Formula  Symmetry  Case  Theory  Remark  Result
monoclinic TiMoAl₄  P2/m  -  PET-OMat-S (machine-learned potential)  -  bulk modulus 119 GPa
GeSi2N4  Pm  neutral N vacancy (site 5 of 8), 28-atom cell, from the pure elements  RPBE  doubtful: it includes the strain energy of another functional's geometry  defect formation energy 4.01 eV
orthorhombic Ni₂GeSi  Pmc2₁  -  DFT (PBEsol)  -  volume 12.5 Å³ per atom
trigonal RuCo₂ (0001) surface  P3̄m1  18.3 Å film  DFT (PBE)  not the ground state  net moment 0.97 μB per atom